Computed values

We ran r²SCAN on kesterite Ag2ZnSiS4 and found that its calculated lowest direct bandgap is 2.29 eV. Experimentally, Ag2ZnSiS4 (monoclinic, Pc) has a band gap of 3.28 eV (direct).